Calculations on B2 CdAu with SevenNet-l3i5 (machine-learned potential) yield a highest zone-center phonon frequency of the computed cell of 98.14 1/cm.